First-principles data

- HoMg(100) grown on WC(10-10): r2SCAN+rVV10 work of separation 3.74 J/m², shortest distance across 2.23 Å, contact potential -2.46 eV